DFT results

compound	symmetry	case	method	r2SCAN+U bandgap with 4f electrons treated as valence [eV]
YbFeO3	R3c	U: 5, valence: 3	r²SCAN+U, with Yb³⁺ and U = 5 eV	1.95